{"compound": "amorphous SiO2 surface with an OH density of 4.1 nm⁻²", "system": "reaction [C2H3O2]* + Ru(EtCp)2 → EtCp* + [C2H3O2]Ru(EtCp) (Ru(EtCp)2 = bis(ethylcyclopentadienyl)ruthenium) at a full inhibitor layer of acetic acid (bound by AcOH + OH* → C2H3O2* + H2O; 3.4 per nm²), less one molecule per cell,, 1.45 nm² supercell, gas pressure 10 Pa", "method": "transition-state theory on optB88-vdW//r²SCAN+rVV10", "remark": "not checked against measurements; from a constrained structure, not a true saddle; one patch of a glass that a learned potential made; the slab has a lower form; with estimated vibrations", "log10 of the rate constant of the reaction from the adsorbed state in s⁻¹ (250 °C)": -16.6}